Relaxed structures from a DFT study of the aqueous cleavage of the Si-O bond of Si(OSiH3)(CH3)2-OSiH3 (a cluster model of a low-k organosilicate) by HF with HCl; 3 further explicit waters, its parts already together

They can include metastable forms and fragments. Learned potentials proposed many of the starting structures.

The reactants' complex (2 C, 1 Cl, 1 F, 20 H, 5 O and 3 Si atoms, singlet), relaxed in B3LYP-D4 in a continuum of water:
32
pbc="F F F"
C -1.391 2.113 -0.594
Si -1.059 0.853 0.707
C -1.897 1.156 2.327
O 0.586 0.736 0.918
Si 1.608 -0.007 1.998
O -1.526 -0.652 0.127
Si -2.607 -1.826 0.614
F 3.81 -0.168 -1.341
Cl 0.436 0.804 -3.815
O 2.123 1.533 -1.334
O -0.071 -1.458 -1.987
O 2.159 -2.297 -1.189
H -0.916 1.835 -1.548
H -2.477 2.2 -0.76
H -1.009 3.099 -0.285
H -2.991 1.191 2.193
H -1.664 0.369 3.063
H -1.574 2.123 2.745
H 1.51 -1.478 1.846
H 1.237 0.377 3.38
H 2.978 0.449 1.686
H -2.251 -2.3 1.971
H -3.978 -1.267 0.62
H -2.5 -2.929 -0.365
H 1.537 1.346 -0.569
H 0.086 -0.672 -2.622
H 1.564 1.374 -2.14
H 3.092 0.586 -1.338
H 2.82 -1.565 -1.2
H -0.612 -1.134 -1.212
H 2.118 -2.6 -0.267
H 0.86 -1.793 -1.629

The products' complex (2 C, 1 Cl, 1 F, 20 H, 5 O and 3 Si atoms, singlet), relaxed in B3LYP-D4 in a continuum of water:
32
pbc="F F F"
C 2.097 1 -2.903
Si 0.873 0.224 -1.769
C -0.763 -0.208 -2.497
O 0.697 1.141 -0.404
Si -0.266 2.354 0.207
O -1.912 -1.118 1.152
Si -3.456 -1.092 0.551
F 1.546 -1.162 -1.206
Cl -1.056 0.281 3.721
O 0.351 -2.574 0.954
O 2.784 0.544 1.429
O 1.384 -1.135 2.767
H 2.291 0.354 -3.774
H 1.709 1.965 -3.269
H 3.05 1.186 -2.382
H -0.631 -0.822 -3.403
H -1.375 -0.772 -1.778
H -1.31 0.706 -2.78
H -0.273 3.488 -0.75
H -1.645 1.86 0.398
H 0.332 2.775 1.49
H -3.816 0.258 0.052
H -3.474 -2.06 -0.568
H -4.436 -1.495 1.591
H -0.536 -2.134 0.921
H 0.584 -0.632 3.139
H -1.694 -0.61 1.981
H 0.795 -2.296 0.132
H 2.136 0.854 0.762
H 3.042 1.335 1.928
H 1 -1.769 2.03
H 1.971 -0.445 2.28

An intermediate (2 C, 1 Cl, 1 F, 20 H, 5 O and 3 Si atoms, singlet), relaxed in B3LYP-D4 in a continuum of water:
32
pbc="F F F"
C -0.966 1.361 -0.488
Si -0.619 -0.323 0.223
C 0.844 -1.355 -0.283
O -1.413 -0.745 1.62
Si -2.725 -1.605 2.107
O 0.65 0.627 1.585
Si 0.441 0.606 3.244
F -1.796 -1.188 -0.788
Cl 0.575 0.459 -4.084
O 2.605 1.913 0.502
O -1.468 -1.401 -3.283
O 2.93 1.085 -2.058
H -1.563 1.305 -1.41
H -0.028 1.892 -0.709
H -1.52 1.962 0.251
H 0.639 -1.952 -1.184
H 1.102 -2.045 0.537
H 1.725 -0.725 -0.472
H -3.974 -1.034 1.547
H -2.772 -1.527 3.586
H -2.612 -3.026 1.696
H 0.512 -0.775 3.766
H -0.837 1.244 3.626
H 1.566 1.397 3.801
H -1.614 -1.337 -2.28
H -1.167 -2.307 -3.484
H 1.426 1.146 1.176
H 2.418 2.864 0.484
H 3.491 1.678 -2.579
H -0.698 -0.732 -3.56
H 2.69 1.643 -0.45
H 2.158 0.893 -2.639
